Simulation summary

## WPt in Pmma, orthorhombic
hybrid DFT (HSE06) results
frequency of the lowest Γ-point optical mode (negative values denote imaginary frequencies): 91.87 cm^-1

## InGa3Al2Sb6 in Pmm2
DFT (r2SCAN) results
frequency of the lowest Γ-point optical mode (negative values denote imaginary frequencies): 40.22 cm^-1
average κ$_{L}$ at room temperature: 18.61 W/mK
isotropic average of the lattice thermal conductivity tensor at room temperature in the absence of isotopic disorder: 18.83 W/mK

## La$_{2}$GaAl$_{2}$Ge in P-6m2, hexagonal
rev-vdW-DF2 results
remark: doubtful: the pseudopotential, basis or grid may have caused an error
frequency of the lowest Γ-point optical mode (negative values denote imaginary frequencies): -127.8 cm^-1

## CaO$_{2}$ in Immm, orthorhombic, external pressure of 10 GPa
DFT-PBEsol results
frequency of the lowest Γ-point optical mode (negative values denote imaginary frequencies): 256.4 cm^-1

## B1 InN, +4.5% shear deformation between [110] and [001]
GFN1-xTB (tight binding) results
frequency of the lowest Γ-point optical mode (negative values denote imaginary frequencies): 252.2 cm^-1

## AgIn$_{3}$Sb$_{2}$Te$_{2}$ in P-4m2, tetragonal, biaxial ε$_{∥}$ = +1%, (001) plane
GAM results
frequency of the lowest Γ-point optical mode (negative values denote imaginary frequencies): 28.95 cm^-1

## Pt$_{3}$Ag in Cmmm, orthorhombic
DFT-PBEsol results
frequency of the lowest Γ-point optical mode (negative values denote imaginary frequencies): 86.17 cm^-1

## SiC in Imm2, orthorhombic, external pressure of 16 GPa
DFT (r2SCAN) results
frequency of the lowest Γ-point optical mode (negative values denote imaginary frequencies): 319.5 cm^-1